DFT results

According to RS-DDH, Rb₂MnF₅Br [I4mm, tetragonal] has a calculated electronic band gap of 4.33 eV.
At the r²SCAN+rVV10 level, YCuOSe [P4/nmm] (at 5 GPa) shows a calculated electronic band gap of 2.05 eV. When YCuOSe (P4/nmm) at ambient pressure is measured, the optical gap is 2.58 eV (polycrystal, bulk).
At the DFT-LDA level, the Nb-Fe-Sn compound Nb₂Fe₃Sn₂ [R3m, rhombohedral] (at the lattice parameters of Nb₂Ru₃Sn₂) shows a calculated electronic band gap of 0.38 eV.
According to HSE06 hybrid DFT, Lu₂O₂Te [P3̄m1, trigonal] ((101̄0) biaxial strain, ε = +1%) has a calculated electronic band gap of 0.88 eV.
According to DFT-LDA, the Ti-Co-Cu compound Ti₃Co₂Cu [P4/mmm, tetragonal] ((001) biaxial strain, ε = -3%) has a calculated electronic band gap of 0.00 eV.
At the DD-r²SCANH level, Mg2Zn2S3Te [Amm2] (at 2 GPa) shows a calculated electronic band gap of 2.69 eV.
According to HSE06 hybrid DFT, GaAl₃P₂As₂ [Pmm2, orthorhombic] (under 6 GPa) has a calculated electronic band gap of 1.99 eV.
According to HSE06 hybrid DFT, TaCoGe (tantalum cobalt germanide) [P6₃mc, hexagonal] has a calculated electronic band gap of 0.00 eV.
According to HSE06 hybrid DFT, KCl₃ (potassium chloride) [R3̄m, rhombohedral] has a calculated electronic band gap of 4.04 eV.
At the HSE06 hybrid DFT level, Cs₂K₂Cd₄AsP₃ [Cm, monoclinic] (under 2 GPa) shows a calculated electronic band gap of 1.03 eV.
At the HISS level, Ti₆O (titanium oxide) [P3̄1m, trigonal] shows a calculated electronic band gap of 0.00 eV.
At the HSE06 hybrid DFT level, HfNb₃C₂N₂ [P3m1, trigonal] shows a calculated electronic band gap of 0.00 eV.